Calculated properties

## lone copper adatom at a close-packed step on Cu(100) whose edge has aluminum in every second site
RPBE results
remark: the same calculation in r2SCAN+rVV10 missed its lab check on barriers; the added element's arrangement is assumed
terrace hopping barrier, upper terrace: 0.511 eV
diffusion barrier for hopping along the lower step edge: 0.239 eV
descent saddle-point energy for the hop mechanism, relative to the upper-edge adsorption site: 0.513 eV
ΔE_ES for the hopping mechanism, E_TS(descent) − E_TS(terrace): -0.062 eV
step-edge exchange barrier for downward transport, referenced to the adatom at the upper edge: 0.538 eV
ΔE_ES for the exchange mechanism, E_TS(descent) − E_TS(terrace): -0.037 eV